DFT results

[PBE] RhCo2Ni (Pmm2), under uniaxial strain of +2.4% in the [010] direction, other dimensions fixed: mean NN distance = 2.536 angstrom, shortest Co–X distance (X in the first shell) = 2.509 angstrom, maximum first-shell bond length around cobalt = 2.621 angstrom
[PBEsol] sanmartinite (zinc tungsten oxide), (001) in-plane biaxial strain of +0.5%: calculated minimum direct energy gap = 2.801 eV